When tetragonal YAgSb₂ [P4/nmm] is calculated with r2SCAN meta-GGA, the mean E_vac for a set of vacancies is 0.88 eV.
When monoclinic Ba₂PtIn₃ [Cm] is calculated with r2SCAN meta-GGA, the heat of formation is -0.7 eV atom⁻¹.